Computed values

Formula & Symmetry & System & Theory & Remark & Result \\
\hline
RhAg5 & P4/mmm & - & r²SCAN+rVV10 & - & density of states within about 0.2 eV of the Fermi level 0.555 states/eV per atom; spin polarisation near the Fermi level -41.55 %; largest spin moment on one atom 0.819 μB \\
CoInPdSc & F-43m & - & DFT (PBEsol) & - & density of states within about 0.2 eV of the Fermi level 0.552 states/eV per atom; mean Fermi velocity 4.173 10⁵ m/s; spin polarisation near the Fermi level -1.92 %; shear modulus (Hill average) 50.49 GPa; Young's modulus (Hill average) 134.6 GPa; elastic constant C11 169.2 GPa \\
GeZr & Cmcm & - & DFT (PBEsol) & - & density of states within about 0.2 eV of the Fermi level 0.323 states/eV per atom; mean Fermi velocity 4.084 10⁵ m/s; Drude plasma energy (mean over directions) 3.317 eV; resistivity times mean free path, ρλ (mean over directions) 25.18 10⁻¹⁶ Ω m²; energy relative to the Fm-3m structure -85.35 meV/atom \\
TaAuCuZn & F-43m & - & r²SCAN+SOC & - & density of states within about 0.2 eV of the Fermi level 0.402 states/eV per atom; mean Fermi velocity 4.840 10⁵ m/s \\
Ni7Cu & Fm-3m & on the lattice of Ni7Ag & DFT (PBEsol) & - & density of states within about 0.2 eV of the Fermi level 1.499 states/eV per atom; spin polarisation near the Fermi level -75.26 %; largest spin moment on one atom 0.629 μB \\
AlCuLa$_2$ & Pmm2 & - & mBEEF & - & density of states within about 0.2 eV of the Fermi level 0.720 states/eV per atom; mean Fermi velocity 2.958 10⁵ m/s \\
LuS$_4$Sc$_2$ & C2/m & - & hybrid DFT (HSE06) & - & density of states within about 0.2 eV of the Fermi level 0.242 states/eV per atom \\
NiSi$_2$ & Fm-3m & under +6.75% shear between [110] and [001] & DFT (r2SCAN) & - & density of states within about 0.2 eV of the Fermi level 0.292 states/eV per atom; mean Fermi velocity 6.197 10⁵ m/s; energy relative to the unstrained cell 17.79 meV/atom; shear stress 5.891 GPa \\
AlCu$_3$Zn$_2$ & Cmmm & in the Au$_3$Zn$_2$Al lattice & DFT (r2SCAN) & - & density of states within about 0.2 eV of the Fermi level 0.224 states/eV per atom \\
C$_2$In$_2$MoZr$_3$ & P3m1 & - & r²SCAN+SOC & - & density of states within about 0.2 eV of the Fermi level 0.361 states/eV per atom \\
Br$_4$Pd & I4$_1$md & - & MS-B86bl & doubtful: it relaxed to a cell whose proportions differ from the given one's by over 8% & density of states within about 0.2 eV of the Fermi level 0.908 states/eV per atom \\
NiS2 & Pnnm & on the lattice of NiSe2 & DFT (r2SCAN) & - & density of states within about 0.2 eV of the Fermi level 0.895 states/eV per atom \\
Au$_6$CdPd & I4/mmm & - & HSEsol & doubtful & density of states within about 0.2 eV of the Fermi level 0.272 states/eV per atom \\
IrRhIn2 & Fm-3m & - & PBEsol+SOC & - & density of states within about 0.2 eV of the Fermi level 0.579 states/eV per atom; mean Fermi velocity 3.857 10⁵ m/s \\
MoS$_3$TeTi & P3m1 & - & hybrid DFT (HSE06) & - & density of states within about 0.2 eV of the Fermi level 0.245 states/eV per atom; largest spin moment on one atom 0.057 μB \\
MgWRh2 & P4/mmm & +4.5% biaxial strain in the (100) plane & TASK & - & density of states within about 0.2 eV of the Fermi level 0.626 states/eV per atom \\